DFT results

Calculations on RhCu2Ga (P4/mmm, no. 123) with BLYP yield an E_f of -0.24 eV atom⁻¹. Calculations on NbAl5 (P6_322, no. 182) with PET-MAD-S 1.6 (machine-learned potential) yield an E_f of -0.24 eV atom⁻¹. Calculations on ScYTl2Te3S (Pm, no. 6) with PET-MAD-S 1.6 (machine-learned potential) yield an E_f of -1.32 eV atom⁻¹. Calculations on RbLiTe (P-6m2) with PET-OMat-S+D3(BJ) (machine-learned potential) yield an E_f of -1.02 eV atom⁻¹. With r2SCAN, we obtain for Li2PtSn (F-43m, no. 216) an E_f of -0.69 eV atom⁻¹. With r2SCAN, we obtain for MgCoNi2C (P4/mmm, no. 123) an E_f of -0.08 eV atom⁻¹. Calculations on GaAl3N2P2 (P3m1, no. 156) with r2SCAN yield an E_f of -0.63 eV atom⁻¹. With N12, we obtain for Al2Ga2SiO8 (C2/m) (remark: doubtful: it includes the strain energy of another functional's geometry) an E_f of -2.54 eV atom⁻¹.